Computed values

compound; symmetry; system; functional; remark; result
freestanding corundum-type Al2O3 (α phase, R-3c) nanosheet with (01-12) faces and a thickness of 8 cation layers; -; indexed on a 4.8 × 4.8 × 13.0 Å cell, 2×2 cell, bare, doped with 1 Y for Al per 97 Å² cell, dopants in the second cation layer; LDA on r2SCAN+rVV10 geometries; not checked against measurements; "solution energy (taking up bixbyite Y2O3 and giving off corundum) 1.503 eV per Y; Δ(E_vac,near − E_vac,far) on doping (faces near to and far from the dopants) 0.07 eV"
gaseous 1,2,4-triazole; -; N atom (bonded to H, C and N), isolated molecule; r2SCAN ΔSCF on r2SCAN+rVV10 geometries; -; "vacuum-referenced N 1s core-level binding energy calibrated against one experimental peak 407.64 eV; N 1s core-level shift with respect to N bound to 3 H atoms in gaseous NH3 2.12 eV; N 1s BE shift, initial-state part (reference: N bonded to 3 H in gas-phase NH3) 3.25 eV; final-state effect on the N 1s core-electron binding energy shift from N bonded to 3 H in gaseous NH3 -1.13 eV"
β-Ga2O3; C2/m; Mg on Ga's site, on the Ga site with 6 O neighbours at a mean 2.00 Å, net spin 2 μB at charge +1 and 1 μB at charge 0, in a metastable form at charge 0; DD-r2SCAN; such values missed their lab check; "ħω_eff, charge state q = +1, along the +1/0 configuration coordinate 32 meV; E(q = 0, Req of q = +1) − E(q = 0, Req of q = 0) 1.22 eV; electron–phonon coupling strength (Huang–Rhys factor) in charge state 0, from the geometry of charge state +1 28; ħω_eff, charge state q = 0, along the +1/0 configuration coordinate 38 meV"
loss of Cl⁻ from the loosely bound BCl3(NH3)⁻ complex to give BCl2(NH3) in the gas phase; -; -; ωB97M-V//ωB97X-D3(BJ); "not checked against measurements; the ion is at best metastable; a dipole-bound anion wouldn't show in this basis"; ΔE_diss(0 K) 1.18 eV
gas-phase reaction GaMe2(acac) → GaMe2 + acac; -; acac: acetylacetonato; a collision-limit estimate on ωB97M(2)//PBE0-D3(BJ); not checked against measurements; "upper-bound log10 k(p→∞) at 200 °C, with k in s⁻¹ -30.3; upper-bound log10 k(p→∞) at 300 °C, with k in s⁻¹ -21.4; upper-bound log10 k(p→∞) at 400 °C, with k in s⁻¹ -15.1"
PFO/Rh(211); -; -; RPBE//rev-vdW-DF2; the same calculation in rev-vdW-DF2 missed its lab check; formation energy referenced to gas-phase H2O, PH3, HF and H2 -1.74 eV
the reaction SiCl3CH3* → SiCl2CH3* + Cl* on Si-terminated MnP-type RhSi(011) (axes b < a < c); -; -; r2SCAN+rVV10//rev-vdW-DF2; the same calculation in rev-vdW-DF2 missed its lab check; "transition-state energy relative to the adsorbed reactant 1.19 eV; apparent activation energy relative to the gas-phase reactant 0.66 eV"
β-Si3N4(0001) with 6.0 NH2 and 6.0 NH per nm²; -; etch step (*N)2(*NH)SiH + HF(g) → (*N)2SiHF···*NH2 (HF adding across the Si-N back bond (to *NH)), 1.50 nm² cell; HSE06-D3(BJ)//r2SCAN+rVV10 with a CCSD(T) cluster correction; not checked against measurements; "adsorption energy ΔE_ads of the unreacted species (more negative = more strongly bound) -0.68 eV; reaction energy from separated reactants to product 0.15 eV"